According to DFT-r2SCAN, intermetallic Mg2Pd8In (#12) has a Bader volume averaged over Mg sites of 5.5 Å3, a Bader volume averaged over Pd sites of 18.2 Å3 and a Bader volume averaged over In sites of 14.6 Å3. According to r²SCAN+rVV10, Pb2P2Se6 (#14) has a bulk-to-shear modulus ratio of 2.28, a longitudinal sound velocity of 3.06 km s⁻¹, a transverse speed of sound of 1.61 km s⁻¹, a mean sound velocity vm of 1.80 km s⁻¹, a T_Debye of 181 K and a glass limit of κ_lat of 0.40 W/m-K. At the DFT-r2SCAN level, Ti2Ni-type Hf2Co shows a bulk modulus B of 142 GPa. According to DFT-HSE06, Fr4K2BiSb (P-6m2) has a calculated band gap of 0.31 eV. According to DFT-r2SCAN, intermetallic CoIr7 (#225) has a reflectance at 450 nm of 74 %, a reflectance at 550 nm of 72 %, a reflectance at 633 nm of 74 % and a reflectance at 650 nm of 74 %. At the DFT-r2SCAN level, LaNiRhSnAs (#129) shows a mass density of 8.48 g/cm3. At the DFT-r2SCAN level, the barium lanthanum indium sulfide BaLa2In2S7 (#55) shows an electron density-of-states effective mass of 0.27 m₀, an effective density of states at the conduction band edge at 300 K of 3.6e+18 cm^-3, an energy offset of the second conduction band from the first of 0.21 eV, a hole mass of 0.79 m₀, an effective hole mass for density of states calculations of 0.95 m₀ and a Nv at 300 K of 2.3e+19 cm^-3. At the r²SCAN+rVV10 level, the francium europium hydride Fr2EuH4 (#139) shows an average volume per atom of 25.3 Å3/atom. At the DFT-r2SCAN level, Sc2NiPt (P4/mmm) shows a worst-axis resistivity scaling figure of merit ρ0 × λ of 8.15 ×10⁻¹⁶ Ω m². At the r²SCAN+rVV10 level, the barium copper manganese telluride BaCuMnTe3 (#63) (remark: metallic, and in good metals electrons carry most of the heat) shows a bulk-to-shear modulus ratio of 2.93, a longitudinal sound velocity of 3.11 km s⁻¹, a transverse speed of sound of 1.51 km s⁻¹, a mean sound velocity vm of 1.69 km s⁻¹, a T_Debye of 166 K and a glass limit of κ_lat of 0.37 W/m-K. At the DFT-r2SCAN level, Hf4In2CP (#164) shows a calculated band gap with SOC of 0.00 eV. According to r²SCAN+rVV10, intermetallic La6Co2Pt (#162) has a worst-axis resistivity scaling figure of merit ρ0 × λ of 22.0 ×10⁻¹⁶ Ω m². At the DFT-r2SCAN level, the scandium tin selenide Sc5Sn3Se (#193) shows a Drude plasma frequency of 1.66 eV, an rms electron group velocity at EF of 1.95 ×10⁵ m/s, a product of resistivity and mean free path of 37.4 ×10⁻¹⁶ Ω m², a ħω_p,min of 1.64 eV, a Drude plasma energy (maximum over directions) of 1.71 eV and a product of bulk resistivity and mean free path (ρ0λ) along the optimal axis of 31.6 ×10⁻¹⁶ Ω m². At the r²SCAN+U level, the lanthanum iron gallium oxide La2FeGaO6 (#14) shows a Bader volume averaged over La sites of 17.4 Å3, a Bader volume averaged over Fe sites of 7.3 Å3, a Bader volume averaged over Ga sites of 6.8 Å3 and a Bader volume averaged over O sites of 12.0 Å3. At the DFT-r2SCAN level, Ba3ZnNb2O9 (P-3m1) shows a Bader volume averaged over Ba sites of 21.4 Å3, a Bader volume averaged over Zn sites of 8.8 Å3, a Bader volume averaged over Nb sites of 8.9 Å3 and a Bader volume averaged over O sites of 12.8 Å3. At the DFT-r2SCAN level, intermetallic MgZr2Zn3 (#123) shows a Bader partial charge averaged over Mg sites of 1.53 e, a Bader partial charge averaged over Zr sites of 1.04 e and a Bader partial charge averaged over Zn sites of -1.20 e. At the DFT-r2SCAN level, intermetallic MgAu2Sn (#63) shows a CIELAB lightness of 92, an a* of 0.00, a color parameter b* of 2 and a CIELAB chroma C* of 2. According to DFT-r2SCAN, Y2Hf2O5S2 (#139) has an ab-plane effective electron mass of 0.40 m₀ and a me*[001] of 35 m₀. According to r²SCAN+rVV10, Rb2Li2PaTe4 (C2/m) has an enthalpy of formation of -1.26 eV atom⁻¹. At the DFT-r2SCAN level, Ba2SmSbO6 (#225) shows a per-atom electron population of the occupied Ba(5p) states of 5.9, a band center ε_5p − E_VBM of occupied Ba states of -10.85 eV, a per-atom electron population of the occupied Sm(5d) states of 1.5, a band center ε_5d − E_VBM of occupied Sm states of -2.40 eV, a per-atom electron population of the occupied Sb(5s) states of 0.7 and a band center ε_5s − E_VBM of occupied Sb states of -7.09 eV. According to DFT-HSE06, the holmium gold oxide HoAuO3 (#11) (remark: 4f levels left out) has a calculated smallest valence-to-conduction band separation at the same k-point of 2.70 eV, a calculated band gap with SOC of 2.66 eV and a calculated direct gap Eg,dir with spin-orbit coupling included of 2.76 eV. According to DFT-r2SCAN, intermetallic La2YSn2 (#127) has a net spin magnetisation including spin-orbit coupling of 0.69 μB per formula unit. According to DFT-r2SCAN, the nickel scandium selenide NiSc6Se5 (#12) has a reflectance at 450 nm of 31 %, a reflectance at 550 nm of 26 %, a reflectance at 633 nm of 28 % and a reflectance at 650 nm of 29 %. According to DFT-r2SCAN, Ta2VRh (Ama2) has an ε1 at 633 nm of -4.3 and an optical dielectric constant (imaginary part, 633 nm) of 42. According to r²SCAN+U, FeV2(PO4)3 (#2) has a valence-band hole effective mass at an angle of 20° to c of 2.6 m₀, a hole effective mass mh* at 12° to the [10−1] axis of 5.8 m₀ and a hole effective mass at 5° from the normal to the ac plane of 20 m₀. According to DFT-r2SCAN, the niobium molybdenum germanide NbMo2Ge6 (#21) has an ε″ (interband, 0.5 eV) of 21, an ε″ (interband, 0.75 eV) of 23, an ε″ (interband, 1 eV) of 20, an ε″ (interband, 1.25 eV) of 27, an ε″ (interband, 1.5 eV) of 26 and an ε″ (interband, 2 eV) of 31. According to DFT-r2SCAN, intermetallic CaNiCu (#8) has a width of the hyperbolic region of 0.00 eV and an average imaginary part of the interband relative permittivity (800–2500 nm) of 26. At the DFT-r2SCAN level, intermetallic FeNi6Pd2 (#12) shows a density of electronic states at εF of 0.77 per eV per atom. At the DFT-r2SCAN level, the magnesium arsenide Mg2As (#139) shows an enthalpy of formation of -0.54 eV atom⁻¹. At the r²SCAN+rVV10 level, the cesium strontium ytterbium antimonide Cs2SrYbSb2 (#115) shows a Cs-site Vzz of -0.41 ×10²¹ V/m², an EFG asymmetry parameter η at the Cs site of 0.35, an abs(CQ) for Cs of 0.034 MHz, a position of the highest-frequency peak in the cesium NQR spectrum of 0.007 MHz, a Sr-site Vzz of 3.30 ×10²¹ V/m² and an EFG asymmetry parameter η at the Sr site of 0.00. At the r²SCAN+U+rVV10 level, Cs3NaMn2I9 (P-3m1) shows a per-atom electron population of the occupied Cs(5p) states of 6.0, an occupied Cs 5p band centre relative to EF of -7.50 eV, a per-atom electron population of the occupied Mn(3d) states of 5.3, an occupied Mn 3d band centre relative to EF of -4.18 eV, a per-atom electron population of the occupied I(5p) states of 5.6 and an occupied I 5p band centre relative to EF of -1.47 eV. According to r²SCAN+U, Fe3Cr2Sb(PO4)6 (#1) has a Bader partial charge averaged over Fe sites of 2.06 e, a Bader partial charge averaged over Cr sites of 1.61 e, a Bader partial charge averaged over Sb sites of 3.24 e, a Bader partial charge averaged over P sites of 3.90 e and a Bader partial charge averaged over O sites of -1.50 e.